DFT results

According to r²SCAN, F on O's site next to Ga on Al's site in alpha-Al2O3 in R-3c (charge -1) has a Q_Al (Bader, single atom at r = 2.2 Å from the defect centre) of 2.52 e, a Q_Al (Bader, single atom at r = 2.3 Å from the defect centre) of 2.52 e, a Q_Al (Bader, single atom at r = 2.5 Å from the defect centre) of 2.52 e, an average Bader charge of 3 O atoms 2.6 Å from the defect center of -1.67 e, a Q_O (Bader, single atom at r = 2.7 Å from the defect centre) of -1.62 e and a Q_O (Bader, single atom at r = 2.8 Å from the defect centre) of -1.63 e.

According to r2SCAN on r2SCAN+rVV10 geometries, a surface Al atom (bonded to 3 N, and to C of the adsorbate; level with the adsorbate-free surface's top heavy atom) beside reacted AlMe3 (split into C2H6Al (on Al and N) and CH3 (on Al)) on bare AlN(10-10) (coverage 1.08 per nm²) (remark: other products may be lower) has a ground-state q_Bader(Al) of 2.39 e and a Bader atomic charge q(Al) in the core-hole final state, hole charge counted of 2.61 e.